Simulation summary

Task: estimate the DFT-r2SCAN result for a (001)-oriented surface of BrIn₇MoSb₁₅Sn₄Zn₄ in P1.
Answer: E_surf 0.50 J/m²